DFT results

* triclinic SbC2H5Cl2 (P-1): r²SCAN+rVV10 magnetic moment 0.00 μB per atom
* orthorhombic CuMn3Se4Tl (Cmme): r2SCAN magnetic moment 0.00 μB per atom
* RbCu2I3 (Cmcm): HSEsol magnetic moment 0.00 μB per atom
* tavorite-type FO4PV: r²SCAN+U (remark: the magnetic order is undecided) magnetic moment 0.14 μB per atom
* triclinic Na6P4O10·4H2O (P-1): r2SCAN magnetic moment 0.00 μB per atom
* rhombohedral Ba3LaO12Ta3 (R3m): r2SCAN magnetic moment 0.00 μB per atom
* monoclinic BaGdMo2O6 (P21): r²SCAN+U magnetic moment 0.60 μB per atom
* orthorhombic IrMoOs2 (Cmcm): r2SCAN magnetic moment 0.00 μB per atom